Simulation summary

- rhombohedral BaPb2Sb2 [R-3m]: r2SCAN+rVV10 E_form -0.6 eV atom⁻¹
- monoclinic IrI2Cl [C2/m]: r2SCAN+rVV10 E_form -0.4 eV atom⁻¹
- tetragonal KPt2Be2 [I4/mmm]: r2SCAN E_form -0.4 eV atom⁻¹
- tetragonal HgAs2 [I4122]: r2SCAN E_form 0.0 eV atom⁻¹
- tetragonal PtBe4C [P4/mmm]: r2SCAN+rVV10 E_form -0.3 eV atom⁻¹
- rhombohedral Ca3Y5P4 [R-3m]: r2SCAN E_form -1.2 eV atom⁻¹
- monoclinic silver tetrafluoroaurate [C2/m]: r2SCAN+rVV10 E_form -1.3 eV atom⁻¹
- cubic PaRhSn [F-43m]: PBEsol E_form -0.6 eV atom⁻¹
- Rb2Ca2W3O12 [P213]: r2SCAN E_form -2.6 eV atom⁻¹
- rhombohedral Ag2YBiS4 [R-3m]: r2SCAN E_form -0.9 eV atom⁻¹
- BaSi2 [P6/mmm]: r2SCAN E_form -0.4 eV atom⁻¹ [observed: BaSi2 (Pnma): formation enthalpy = -36.6 kcal/mol (298 K)]
- rhombohedral Li2Zn3Mo4N8 [R-3m]: PBEsol E_form -0.5 eV atom⁻¹